Simulation summary

reaction Ti(CH2)(CH3)Cp2* → Ti(CH3)Cp2* + CH2* on N/Ti-terminated TiN(100) by rev-vdW-DF2 (remark: the barrier may be too low, as DFT didn't follow the whole path) => Ti-C bond length in the transition state (breaking bond) 3.69 Å, transition-state imaginary-mode wavenumber with immobile slab atoms, sign dropped 43 1/cm, net Bader charge on the adsorbate in the activated complex -0.79 e, zero-point vibrational energy correction to the forward reaction barrier -0.08 eV
reaction Ti(N(CH3)2)2(Cp)* → Ti(N(CH3)2)2* + (Cp)* on Si/Ti-terminated C54-TiSi2(131) (axes a < b < c) by rev-vdW-DF2 => Ti-C bond length in the transition state (breaking bond) 2.97 Å, transition-state imaginary-mode wavenumber with immobile slab atoms, sign dropped 37 1/cm, net Bader charge on the adsorbate in the activated complex -1.11 e, zero-point vibrational energy correction to the forward reaction barrier -0.17 eV